Calculations on the C–S complex (Cᵢ–S_{C}) in diamond (C) (charge +1, spin 1/2, about C1 symmetry, nucleus: C with 3 C at 1.43 to 1.53 Å and 1 S at 1.65 Å, 2.19 Å from the atom with the most spin) with PBEsol on HSE06 geometries yield a carbon-13 contact hyperfine coupling of 58.1 MHz, a ¹³C anisotropic hyperfine parameter b (A∥ = a + 2b) of 4.55 MHz and an integrated spin magnetization in the atom's Voronoi volume of 0.038 electrons.